Simulation summary

| formula | case | method | remark | result |
|---|---|---|---|---|
| reaction Ti(N(CH3)2)2Cl2* → Ti(CH3NCH2)(N(CH3)2)Cl2* + H* on Si-terminated C54-TiSi2(111) precovered with 5.1 I per nm² | 1.36 nm² cell | RPBE//rev-vdW-DF2 | it binds differently on the clean surface | energy of the transition state less that on the clean surface, both relative to the gas 0.44 eV |
| La-incorporated HfO2/SiO2 on Si(001) | Si atom (bonded to 1 H at 1.49 Å and 3 O at 1.62 to 1.64 Å; bonded to the added H; 1.5 Å into the amorphous HfO2 from the SiO2/HfO2 interface nearest the channel's upper face) at an O vacancy with added H (charge +1; at the SiO2/HfO2 interface nearest the channel's upper face) in a stack | PBEsol ΔSCF on HSE06 geometries | atoms' shifts narrowly missed their lab check; one small model of the interface; includes a wider rearrangement of the stack; atoms move off their sites; a final state kept from drawing electrons into an empty level; the frozen core made Si's shifts 12% too large in test molecules; includes this model's interface dipole | core-level Si 2p binding-energy shift (relative to the mean line inside the Si without the defect) 2.50 eV; initial-state part of the Si 2p shift (relative to the mean line inside the Si without the defect) 0.74 eV; final-state (screening) part of the Si 2p shift (relative to the mean line inside the Si without the defect) 1.76 eV |